Computed values

When the (0001) surface of D024 TiPt3 (space group P63/mmc) (11.2 Å film) is calculated with r2SCAN+D3(BJ)-ATM+SOC, the density of states within about 0.2 eV of the Fermi energy is 0.553 states/eV per atom.
We ran LDA on the (11-20) surface plane of CaPtAs (calcium platinum arsenide) (space group P-6m2) (t_film = 6.3 Å) and found that its density of states within about 0.2 eV of the Fermi energy is 0.807 states/eV per atom.
We ran PBEsol on the (101) surface plane of Ti-Co compound Ti₂Co (space group I4/mmm) (t_film = 11.3 Å) and found that its density of states within about 0.2 eV of the Fermi energy is 1.050 states/eV per atom, its largest on-site spin moment is 0.000 μ_B and its spin polarization near the Fermi level is 0.25 %.
When the (10-10) surface plane of Mg-In-Ga compound Mg₆In₂Ga (space group P-62m) (t_film = 13.9 Å) is calculated with HSEsol+SOC (remark: doubtful: the k-mesh, or the interpolation on it, may be too coarse), the density of states within about 0.2 eV of the Fermi energy is 0.239 states/eV per atom.
When the (10-10) surface of ZrNi2Si (space group P63/mmc) (10.2 Å film) is calculated with r2SCAN+rVV10, the density of states within about 0.2 eV of the Fermi energy is 0.740 states/eV per atom.
When a (110) film of RuB2 (about 7 Å thick, with Al for the outermost B) is calculated with vdW-DF-C09, the density of states within about 0.2 eV of the Fermi energy is 0.214 states/eV per atom.
When a (100)-oriented BaPdGeSi₂ surface (space group I4mm) (t_film = 4.4 Å) is calculated with LDA (remark: doubtful), the density of states within about 0.2 eV of the Fermi energy is 0.543 states/eV per atom.
We ran HSE06 on the (100) surface plane of Ta-Rh compound Ta₂Rh₃ (space group Fdd2) (t_film = 9.4 Å) and found that its density of states within about 0.2 eV of the Fermi energy is 0.595 states/eV per atom.